Computed values

formula  space group  system  functional  remark  result  expt.
AlBAs2  R3m  -  PBEsol on HSE06 bands + spin-orbit coupling  -  electron mobility at 300 K (mean over directions) 422.1 cm²/(V s); electron mobility at 300 K (in the basal plane) 397.9 cm²/(V s); electron mobility at 300 K (along c) 470.5 cm²/(V s); electron mobility at 300 K (along the stress) 397.9 cm²/(V s); electron mobility at 300 K (across the stress, on average) 434.2 cm²/(V s)  -
CaAlSiN3  P21  -  vdW-DF-cx  doubtful: it includes the strain energy of another functional's geometry  formation energy -1.49 eV per atom  -
Ba2SrNSb  P4/mmm  -  optPBE-vdW  -  elastic constant C44 33.05 GPa; Poisson's ratio (Hill average) 0.209; longitudinal speed of sound in a polycrystal 3.948 km/s; transverse speed of sound in a polycrystal 2.394 km/s; elastic Debye temperature 248.1 K  -
triclinic Cu₂InAlSe₃S  #1  -  r2SCAN  -  volume 22.2 Å³ per atom  -
tetragonal Ba₂EuCaMg₂  #139  -  r2SCAN  not the ground state  density of states within about 0.4 eV of the Fermi level 1.499 states/eV per atom; spin polarisation near the Fermi level 33.98 %; largest spin moment on one atom 7.138 μB  -
hexagonal Y₂ScAl₆  #191  -  PET-OMAD-S (machine-learned potential)  -  shear modulus (Hill average) 57.69 GPa; Young's modulus (Hill average) 137.1 GPa; elastic constant C11 164.3 GPa; elastic constant C12 40.66 GPa; elastic constant C13 45.00 GPa; elastic constant C33 91.90 GPa  -
Ti2Rh  I4/mmm  -2.4% biaxial strain in the (001) plane  r2SCAN  -  lattice constant a 2.977 Å; lattice constant c 10.06 Å; density 7.400 g/cm³; mean distance to the nearest neighbour 2.658 Å; shortest distance from Rh to its first shell of neighbours 2.658 Å; longest distance from Rh to its first shell of neighbours 2.658 Å  unstrained Ti2Rh (MoSi2 type, I4/mmm): a = 3.06, c = 9.81 Å (alloy with 30 at.% Rh); unstrained Ti2Rh (phase not stated): density = 6.76 g/cm³
Al4As3Sb  Pmm2  +0.5% biaxial strain in the (001) plane  MS1  -  volume 24.9 Å³ per atom  -